vdW-DF3-opt1 gives In4TeSe2S (space group Cm, monoclinic) (remark: doubtful: it includes the strain energy of another functional's geometry) a formation energy of -0.45 eV/atom.